{"compound": "vacuum-separated Hf₀.₅Zr₀.₅O₂ (101) slab containing 8 cation planes and constructed from the non-centrosymmetric orthorhombic structure (space group Pca2_1)", "system": "P ∥ c, alt. Hf/Zr planes, F⁻ ads. on (+) face, H⁺ ads. on (−) face, 1 each per 37 Å²", "method": "r2SCAN+rVV10", "remark": "not checked against measurements", "change from the bulk in the spacing between cation layers 7 and 8 (counted from the polarization's positive face) [%]": -10.3}
{"compound": "cyclo[CCHCHCHCHCH] adsorbed on Al-terminated Al3Ti(110)", "method": "optB88-vdW//rev-vdW-DF2", "remark": "the same calculation in rev-vdW-DF2 missed its lab check", "formation energy (against CH4(g) and H2(g)) [eV]": 6.31}
{"compound": "amorphous phase of InGaZnO₄ (270 K/ps quench)", "system": "Ga atom (bonded to 4 O; 3.54 Å from the defect) at an O vacancy holding one H (charge -1; as H on metal; the missing O was bonded to 2 In and 1 Ga; nearest metals Ga at 1.6 Å, In at 2.1 Å, In at 2.7 Å, Ga at 3.5 Å and Ga at 3.6 Å)", "method": "DFT-r2SCAN", "remark": "such values missed their lab check; a learned potential made the glass; it may ionize in a larger cell; metals trap two of the electrons, and in HSE06 such forms are almost never as stable as charge +1; the sign means little, as η is near 1", "quadrupole coupling C_Q of ⁷¹Ga [MHz]": 15.2, "field-gradient asymmetry η": 0.97}
{"compound": "first transition state in the aqueous oxidation of the Si-Ge bond of SiH2(OH)-GeH3 (a cluster model of SiGe) by HO2⁻", "system": "3 further explicit waters, etchant at 1 mol/L, multistep oxidation; at this point: Si-O forms", "method": "ωB97M-V/SMD//B3LYP-D4", "Si-Ge Wiberg bond order (bond to the leaving group)": 0.94, "intrinsic atomic orbital charge on the central Si [e]": 0.92, "intrinsic atomic orbital charge on the leaving Ge [e]": 0.16, "Si-O Wiberg bond order (forming bond)": 0.12}